dissociation of adsorbed SiO into O* and Si* on Mo(110) at a Si precoverage of 16.9 nm⁻², 1.12 nm² cell; harmonic transition-state theory on RPBE//rev-vdW-DF2 (remark: the surface itself rearranges; the layer rearranges into a higher form than its reference, and a lower one may exist; the barrier may be too high, as the path starts above the reactants' lowest state); log10 of the reverse rate coefficient in s⁻¹ per surface site at 300 °C, for unit coverages of the reacting species: 5.2
amorphous multicomponent oxide with In, Ga and Zn cations in a mole ratio of 2:1:1, In atom (bonded to 5 O at 2.05 to 2.20 Å), defect-free, quenched sample 7; DFT (r2SCAN) (remark: such values missed their lab check, which had only other elements; a learned potential made the glass; the sign means little, as η is near 1); quadrupole coupling constant C_Q of ¹¹⁵In: 137 MHz; EFG tensor asymmetry: 0.91
isolated N⁰–N⁰ atom pair, lowest electronic state found, relative to the separate atoms; scalar-relativistic r2SCAN (remark: not checked against measurements); pair interaction energy at an interatomic distance of 0.6 Å: 63.51 eV; pair interaction energy at an interatomic distance of 0.7 Å: 24.23 eV; pair interaction energy at an interatomic distance of 0.8 Å: 4.408 eV; pair interaction energy at an interatomic distance of 0.9 Å: -4.961 eV; pair interaction energy at an interatomic distance of 1 Å: -8.730 eV
amorphous multicomponent oxide with In, Ga and Zn cations in a mole ratio of 4:1:1, O atom (bonded to 2 In, 1 Ga and 1 Zn; to 3 In and 1 Zn without the defect; 1.79 Å from the defect) at interstitial H (charge -1; as a hydroxyl; nearest metals In at 2.4 Å, Zn at 2.5 Å, In at 2.5 Å, In at 2.8 Å and In at 2.9 Å); HSE06 on r2SCAN geometries (remark: such values missed their lab check; a learned potential made the glass; metals trap two of the electrons, and in HSE06 such forms are almost never as stable as charge +1; includes a lasting rearrangement of the glass); oxygen-17 quadrupolar coupling C_Q: -1.61 MHz
Hf2Si (I4/mcm), nitrogen at an interstitial site; DFT (r2SCAN) (remark: not checked against measurements); formation energy relative to the most stable N site in the extreme Hf-rich limit, where a native defect has zero formation energy: 0.36 eV; formation energy relative to the most stable N site in the extreme Si-rich limit, where a native defect has zero formation energy: 0.00 eV; ΔE_f relative to the most stable N site (midpoint chemical potentials): 0.00 eV
substitutional C on the Si site at the coherent C54 TiSi2(001)/O-terminated α-quartz SiO2(0001) interface, one solute atom per 0.59 nm², matched at 1:1 surface cells, rotated by 0.1°, SiO2 strained by -2.9% and -3.4%, with a the shortest axis and c the longest; DFT (r2SCAN) (remark: not checked against measurements; an idealized interface, with no sites tried inside the SiO2; the host has moments that may be an artifact; the conductor would break within itself first; the fracture surfaces are metastable; the bare oxygen-rich face may have a lower form); ΔE_FS of a substitutional solute, bulk TiSi2 site to TiSi2 fracture surface (negative if bound): -3.12 eV
pristine Au(111), ordered monolayer of the carboxylic acid C19H38O2 (R-COOH → RCOO* + ½ H2, R = octadecyl), 4.58 molecules per nm², 1 per cell; BEEF-vdW on rev-vdW-DF2 geometries (remark: not checked against measurements; without the herringbone reconstruction); reaction energy per molecule relative to the uncoated surface and gas-phase molecules (negative = favorable): -0.64 eV; surface work function prior to functionalisation: 5.33 eV
amorphous SiO2 surface bearing 4.1 OH groups per nm², reaction O-H* + Ru(cymene)(chd) → O-Ru(chd)(cymene·H)* (Ru(cymene)(chd) = (1,3-cyclohexadiene)(p-cymene)ruthenium), 1.45 nm² cell; r2SCAN+rVV10 (remark: this method missed its lab check on barriers; a lower path may exist; one patch of a glass that a learned potential made; the adsorbed and transition states count from slightly different forms of the surface; the reference surface relaxed to a lower form; the slab has a lower form); transition-state energy relative to the adsorbed state: 1.56 eV
a-Si:H with 10 at.% H (H12Si108 model), reaction Si-H + H2O → Si-OH + H2 of one molecule with one Si-H bond, at one 1.49 Å bond picked as typical, with the attacked Si bonded to H at 1.49, H at 1.49, Si at 2.34 and Si at 2.36 Å, and the leaving H to 1 Si; transition-state theory on r2SCAN+rVV10 (remark: not checked against measurements; a learned potential made the glass; some cells of the glass have a lower form; may be several orders of magnitude too high; no tunnelling or back reaction); log10 of the rate in s⁻¹, normalized per bond, at the equilibrium gas loading for 1 bar and 25 °C: -18.4
reaction Rh(CH2CHCHCH2)(Cp)* → Rh(CH2CHCHCH2)* + (Cp)* on Rh(111); harmonic transition-state theory on RPBE//rev-vdW-DF2 (remark: the saddle has no imaginary mode on a rigid slab); log10 of the forward rate coefficient in s⁻¹ at 200 °C: 12.6; log10 of the forward rate coefficient in s⁻¹ at 300 °C: 12.6; log10 of the forward rate coefficient in s⁻¹ at 400 °C: 12.5; log10 of the reverse rate coefficient in s⁻¹ per surface site at 300 °C, for unit coverages of the reacting species: 8.4; log10 of the reaction probability per incident gas molecule at 300 °C: -0.3
gas-phase dissociative ionization e⁻ + SnMeCl → SnCl + CH3⁺ + 2 e⁻; CCSD(T)//ωB97X-D3(BJ) (remark: not checked against measurements); thermodynamic energy threshold E_thr at 0 K: 12.18 eV
lanthanum-doped wurtzite AlN (8.33% of cation sites), (0001) film at 0% biaxial strain, one quasi-random Al44La4N48 cell, single domain; DFT (LDA) (remark: not checked against measurements); piezoelectric tensor element e33: 1.68 C m⁻²; piezoelectric tensor element e31: -0.66 C m⁻²; piezoelectric tensor element e15: -0.50 C m⁻²; piezoelectric stress constant e31,f of a clamped thin film: -1.24 C m⁻²
amorphous InGaZnO4 of low density (4.75 g/cm³), O atom (bonded to 2 In and 1 Ga at 1.84 to 2.30 Å), defect-free, quenched sample 1; LAK on r2SCAN geometries (remark: such values missed their lab check; a learned potential made the glass; the sign means little, as η is near 1); oxygen-17 quadrupolar coupling C_Q: -3.94 MHz
bare Al(111) surface, reaction MoO2Cl2 → MoO2Cl* + Cl* (dissociative adsorption), 1.10 nm² cell; r2SCAN+rVV10 (remark: not checked against measurements; a structure isn't fully relaxed); energy of reaction, from isolated reactants to product: -2.32 eV
B20 CoSi (P213), Hf on Co's site; DFT-PBEsol (remark: not checked against measurements); change in defect formation energy at -1.5% volumetric strain under hydrostatic deformation: 362 meV; change in defect formation energy at +1.5% volumetric strain under hydrostatic deformation: -350 meV; change in defect formation energy at -2% biaxial strain in the (001) plane: 604 meV; change in defect formation energy at +2% biaxial strain in the (001) plane: -548 meV; change in defect formation energy at -1% strain under uniaxial stress along [100]: 106 meV; change in defect formation energy at +1% strain under uniaxial stress along [100]: -101 meV
N/Ru(10-15) adlayer system with atomic N, 1.35 nm² cell; r2SCAN+rVV10//rev-vdW-DF2; adlayer formation energy per adsorbate at 0.7/nm², with gas-phase N2 as the reference state: -1.29 eV; adlayer formation energy per adsorbate at 3.0/nm², with gas-phase N2 as the reference state: -1.09 eV; adlayer formation energy per adsorbate at 5.9/nm², with gas-phase N2 as the reference state: -0.91 eV; adlayer formation energy per adsorbate at 8.9/nm², with gas-phase N2 as the reference state: -0.63 eV; adlayer formation energy per adsorbate at 11.8/nm², with gas-phase N2 as the reference state: -0.37 eV
gas-phase reaction LaCp2(OiPr) → LaCp2 + OiPr; a collision-limit estimate on r2SCAN-D4//PBE0-D3(BJ) (remark: not checked against measurements); upper limit of log10 k∞ (k∞ in s⁻¹) at 200 °C: -32.3; upper limit of log10 k∞ (k∞ in s⁻¹) at 300 °C: -23.5; upper limit of log10 k∞ (k∞ in s⁻¹) at 400 °C: -17.3
ZrO2(-111) (monoclinic, hydroxylated, bridging OH at 4.5 nm⁻²), N atom (bonded to 2 C, and to Zr of the surface) of intact adsorbed pyridine, coverage 0.75 per nm²; r2SCAN+rVV10; bonded N–C distance: 1.34 Å; N–Zr bond length to the surface: 2.51 Å; perpendicular height above the outermost heavy atom of the adsorbate-free substrate: 0.9 Å
Al3Ir (P63/mmc), Al vacancy; DFT (r2SCAN) (remark: not checked against measurements; the crystal distorts easily, so it may depend on the cell); migration volume along c: 3.0 Å^3; attempt frequency ν* along the c axis (Vineyard): 0.12 THz; modulus of the saddle-point imaginary phonon frequency for c-axis migration: 2.8 THz
amorphous multicomponent oxide with In, Ga and Zn cations in a mole ratio of 3:1:1, O atom (bonded to 3 In; 2.94 Å from the defect) at interstitial H (charge +1; as a hydroxyl; nearest metals In at 2.6 Å, In at 2.6 Å, In at 3.0 Å, Ga at 3.2 Å and In at 3.8 Å); LAK on r2SCAN geometries (remark: such values missed their lab check; a learned potential made the glass); oxygen-17 quadrupolar coupling C_Q: 4.45 MHz
gas-phase electron-impact dissociative ionization e + WOCl4(C2H4) → WOCl4⁺ + C2H4 + 2e; ωB97M-V//ωB97X-D3(BJ) (remark: not checked against measurements); thermodynamic energy threshold E_thr at 0 K: 10.67 eV
single layer of SnS-type SnS, at -2% strain along the armchair axis with the other axis held, uniform polarization reversal at fixed lattice, s is the path length over all atoms; r2SCAN+rVV10 (remark: not checked against measurements); E_rel at s = 0.13 Å (reference: s = 0): 16.8 meV per 4-atom cell; E_rel at s = 0.25 Å (reference: s = 0): 46.0 meV per 4-atom cell; E_rel at s = 0.41 Å (reference: s = 0): 65.0 meV per 4-atom cell; E_rel at s = 0.54 Å (reference: s = 0): 59.5 meV per 4-atom cell; E_rel at s = 0.63 Å (reference: s = 0): 56.6 meV per 4-atom cell
fragmentation of an isolated MoBr2(CO)2 molecule into MoBr2(CO)⁻ and CO upon electron attachment; r2SCAN-D4//ωB97X-D3(BJ) (remark: not checked against measurements); thermodynamic energy threshold E_thr at 0 K: -0.43 eV
Ge (Fd-3m) with Tl on 3.12% of the Ge sites (1.4×10²¹ cm⁻³), periodic array of neutral dopants, at the undoped r2SCAN lattice, no spin-orbit coupling, conduction band edge taken at L; HSE06 on r2SCAN geometries (remark: not checked against measurements); shift of the lowest VBM sublevel (doped − undoped): -1.061 eV; spectral weight of the lowest VBM-derived level: 9 %; doping-induced shift of the second-lowest sublevel of the split valence band edge: 0.270 eV; spectral weight of the second-lowest sublevel of the split valence band edge: 89 %
perovskite-structured NaTaO3, (001) film at -1% biaxial strain, space group Pnma, pseudocubic axes a ≤ b, single domain at 0 K and fixed strain; DFT-PBEsol (remark: the same calculation in r2SCAN+rVV10 missed its lab check; the soft mode is very sensitive to the pseudopotentials); orientationally averaged static dielectric constant: 167; out-of-plane static dielectric constant: 280; static κ along the a axis: 110; static dielectric constant along b: 110; static ε_r along c: 280
Mo adatom on bare MgO(100); transition-state theory on PBEsol with r2SCAN+rVV10's prefactor (remark: the same calculation in r2SCAN+rVV10 missed its lab check on barriers); jump rate per path along the easiest diffusion direction at 25 °C: 7.5e+08 s⁻¹; jump rate per path along the easiest diffusion direction at 100 °C: 3.1e+09 s⁻¹; jump rate per path along the easiest diffusion direction at 250 °C: 1.5e+10 s⁻¹; jump rate per path along the easiest diffusion direction at 400 °C: 3.7e+10 s⁻¹
gas-phase dissociative ionization e⁻ + La(OMe)2 → La(OMe) + OCH3⁺ (rearranged) + 2 e⁻; CCSD(T)//ωB97X-D3(BJ) (remark: not checked against measurements); thermodynamic energy threshold E_thr at 0 K: 11.70 eV
complex of B-for-Ga and Sc-for-Ga substitutions at a (10-10)-plane 180° domain wall in the wurtzite phase of GaN, the zigzag inversion boundary IDB*, charge 0, defect at (0.333, 0.667, 0) and (-0.333, 0.333, -0.5) of the non-polar parent's cell, one defect per 99 Å² of wall; r2SCAN on r2SCAN+rVV10 geometries (remark: not checked against measurements); E_bind (defect–wall, positive when attractive): 0.202 eV; magnitude of ΔE between the domains on either side of the wall: 0.078 eV
β-Si3N4(0001) with 6.0 NH2/nm² and 6.0 NH/nm², band of the rock of NH2 bonded to two Si (one mode per cell) at the reacting site before the step N-MoF5* + NH3 → N-MoF4(NH2)* + HF (earlier: MoF6 binds at N-H and loses F as HF; one surface proton had also moved), 1.5 nm² cell; DFT-PBEsol (remark: not checked against measurements; less sure, as it couples to atoms that were held; rough, from few k-points); in-plane infrared intensity I_x + I_y per cell: 110 km/mol
wurtzite AlN with La on 16.7% of the cation sites, (0001) film at -2% biaxial strain, one quasi-random Al40La8N48 cell, single domain; DFT (LDA) (remark: the same calculation in r2SCAN+rVV10 missed its lab check); effective piezoelectric coefficient d33,f of a clamped film along the film normal: 3.28 pm/V
reaction Al(iPr-amd)(CH3)2* → Al(iPr-amd)(CH3)* + CH3* on Al/Ni-terminated NiAl(110), iPr-amd: N,N'-diisopropylacetamidinate; harmonic transition-state theory on RPBE//rev-vdW-DF2; log10 of the reverse rate coefficient in s⁻¹ per surface site at 300 °C, for unit coverages of the reacting species: 7.4; log10 of the reaction probability per incident gas molecule at 300 °C: -20.8
4H-SiC(0001) slab with every top-layer silicon atom terminated by one OH group, reaction O-H* + Ru(tmm)(CO)3 → O-Ru(CO)3(tmm·H)* (Ru(tmm)(CO)3 = tricarbonyl(trimethylenemethane)ruthenium), 0.98 nm² cell; r2SCAN+rVV10 (remark: not checked against measurements; on the hexagonally stacked one of this polytype's two terraces); reaction energy before product desorption, relative to the separated reactants, with the surface annealed: 0.64 eV